Calculated properties

At the PET-OMat-S (machine-learned potential) level, ZrPt2Ag (P4/mmm, tetragonal) shows a formation energy of -0.73 eV per atom.